compound & case & method & remark & ⁶⁷Zn principal hyperfine coupling constant (smallest in magnitude) [MHz] & intermediate-magnitude principal value of the ⁶⁷Zn hyperfine tensor [MHz] & ⁶⁷Zn principal hyperfine coupling constant (largest in magnitude) [MHz] \\
\hline
zincite (zinc oxide) & Cu$_{\mathrm{Zn}}$–N$_{\mathrm{O}}$, charge +3, spin 1/2, about Cs symmetry, nucleus: Zn with 3 O at 1.91 Å, 3.16 Å from the atom with the most spin, mean of 2 alike & HSE06 & may be spin-contaminated; the isotropic part lacks core polarization & 2.23 & 2.34 & 6.63 \\